NpCuPO in P4/nmm, neutral O vacancy, 32-atom cell / DFT-PBEsol / DOS within ~0.4 eV of E$_F$ 1.306 states/eV per atom / degree of spin polarisation around E$_F$ 93.70 % / M$_{tot}$ per cell 26.37 Bohr magnetons / highest spin magnetic moment among all atomic sites 2.757 Bohr magnetons
La$_4$Ni$_3$Sb$_8$ in P-4m2, neutral vacancy on the antimony sublattice (site 3 of 4), pure-element reservoirs, 30-atom supercell / DFT (r2SCAN) (remark: doubtful) / energy of formation 2.8 eV
Mo$_{10}$NbTa in C2/m / hybrid DFT (HSE06) / DOS within ~0.4 eV of E$_F$ 0.425 states/eV per atom / mixing energy relative to TaMo$_5$ and NbMo$_5$ in the P-3m1 structure -0.012 meV atom⁻¹
AuBaNiSn$_2$, (100) thin film, with a thickness of about 9 Å, orientation given in the ordered crystal's own axes / DFT (r2SCAN) / calculated VBM–CBM gap 0.0 eV
VPdAu in I4mm, (100) surface, 11.0 Å film / DFT-PBEsol / surface energy per unit area 2.0 J/m²
Ni$_8$Si$_2$Zn(001) slab in Immm, 10.6 Å thick film / hybrid DFT (HSE06) / calculated VBM–CBM gap 0.0 eV
IrK$_2$O$_4$(001) slab in C2/m, 11.6 Å thick film / DFT (r2SCAN) / DOS within ~0.2 eV of E$_F$ 0.378 states/eV per atom / degree of spin polarisation around E$_F$ 98.17 % / highest spin magnetic moment among all atomic sites 0.402 Bohr magnetons
AtBi in C2/m, antimony incorporated on the bismuth sublattice (3-fold site), sublattice concentration 1/12 / r2SCAN+D3(BJ) / substitution energy E$_{sub}$ 0.0 eV
SbSc$_2$Se(001) slab in Pmmn, 20.7 Å thick film / PET-MAD-S 1.6 (machine-learned potential) / surface energy per unit area 1.1 J/m²
Bi$_2$GaIn(110) slab in I-42d, 6.9 Å thick film / BEEF-vdW (remark: doubtful: the gap is so narrow that the bands may be crossed or inverted) / calculated minimum direct energy gap 0.200 eV
AlGa$_2$N$_3$Zr$_6$ in C2/m / PET-OMat-S (machine-learned potential) / ΔE$_f$ -1.1 eV per atom
Pd3AuBi2Sb6 in R-3, Pb substituting for Bi, 1 in 8 / r2SCAN+SOC / DOS within ~0.4 eV of E$_F$ 0.388 states/eV per atom
CdSSe$_4$Zn$_4$ in I-4m2 / DFT (LDA) / directional harmonic mean hole mass ⟨1/m$_h$*⟩⁻¹ 0.196 m_e
AgCu$_3$Pd$_2$(101) slab in P4/mmm, 11.4 Å thick film / hybrid DFT (HSE06) (remark: doubtful: it includes the strain energy of another functional's geometry) / surface energy per unit area 1.4 J/m²
BeNaSb in P6$_3$/mmc, silicon incorporated on the antimony sublattice, sublattice concentration 1/8 / hybrid DFT (HSE06) (remark: doubtful: it includes the strain energy of another functional's geometry) / substitution energy E$_{sub}$ 2.1 eV
AlAs$_2$In$_3$Sb$_2$(11-20) slab in P3m1, 10.9 Å thick film / DFT (r2SCAN) / EA 3.9 eV
NbS$_4$Ta in I4$_1$md / HISS (remark: doubtful: the cells may differ in a second way, such as a distortion that only some of them made, so their differences needn't come from the stated change) / calculated VBM–CBM gap 0.4 eV
CoNa4O4 in P-1, neutral V_Na center (site 3 of 4), 36-atom supercell / DD-r2SCANH (remark: not the ground state) / calculated largest gap near E$_F$ 1.799 eV / calculated HOMO-LUMO energy gap ΔE$_{HL}$ 1.309 eV / M$_{tot}$ per cell 21 Bohr magnetons / highest spin magnetic moment among all atomic sites 3.302 Bohr magnetons
Ti6Pb2O in P-3m1, (10-10) surface, 10.3 Å film / hybrid DFT (HSE06) / electron work function 4.1 eV
Nb$_3$Ru$_5$Ta$_2$ in P2/m, titanium incorporated on the tantalum sublattice, sublattice concentration 1/6 / optB88-vdW / DOS within ~0.4 eV of E$_F$ 0.641 states/eV per atom
Pd$_5$Sn(110) slab in Cmme, 9.1 Å thick film / DFT-PBEsol / surface energy per unit area 1.5 J/m²
Al$_4$As$_2$GaSb$_3$ in I-4m2 / DFT-PBEsol / second-order elastic constant C$_{13}$ 44.32 GPa / second-order elastic constant C$_{33}$ 88.60 GPa / second-order elastic constant C$_{44}$ 40.55 GPa / Poisson's ratio ν$_H$ in the Hill approximation 0.269 / calculated Vickers hardness (empirical relation) 4.884 GPa / aggregate compressional wave velocity V$_P$ 4.855 km/s
MnS$_6$V$_2$ in C2/m, 2D slab, 1L / HSE06+D3(BJ) (remark: doubtful: this k-mesh is coarse for a metal) / electron work function 5.8 eV
Mn$_6$MoTi$_5$(001) slab in Immm, 12.5 Å thick film / DFT-PBEsol / surface energy per unit area 2.9 J/m²
B$_2$Ir$_3$(010) slab in Fdd2, 6.0 Å thick film / hybrid DFT (HSE06) (remark: doubtful: it includes the strain energy of another functional's geometry) / surface energy per unit area 3.0 J/m²
Sc$_5$Si$_3$ in P6$_3$/mcm, cadmium incorporated on the scandium sublattice (15-fold site), sublattice concentration 1/20 / DFT (r2SCAN) / a-axis lattice constant 7.870 angstrom / lattice parameter c 5.856 angstrom / mean dopant-site bond length (CN = 15) 3.275 angstrom / lattice volume change on a per-atom basis -0.094 %
Hf$_3$S$_{10}$TaV in P3m1 / r2SCAN+D3(BJ) / DOS within ~0.4 eV of E$_F$ 0.281 states/eV per atom / degree of spin polarisation around E$_F$ 49.08 % / highest spin magnetic moment among all atomic sites 1.287 Bohr magnetons
C40 NbSi2 in P6422 / DFT (r2SCAN) / ΔE$_f$ -0.5 eV per atom [experiment: formation enthalpy -138.1 kJ/mol (hexagonal, 298 K)]
Mo$_{15}$Sb$_{10}$Si$_2$ in Cm, near pair / DFT (r2SCAN) / a-axis lattice constant 14.14 angstrom / cell length b 10.14 angstrom / lattice parameter c 9.986 angstrom / minimum distance between the two silicon atoms 3.323 angstrom
AlMo$_2$(10-11) slab in P-3m1, 8.8 Å thick film / v2-sregTM / DOS within ~0.2 eV of E$_F$ 0.684 states/eV per atom
Co2NiAl3 in P3m1 / PET-OMat-S (machine-learned potential) / ΔE$_f$ -0.2 eV per atom
AgBi$_6$Pt in R-3, neutral antisite platinum on the silver sublattice, supercell of 32 atoms / hybrid DFT (HSE06) (remark: doubtful) / DOS within ~0.4 eV of E$_F$ 0.395 states/eV per atom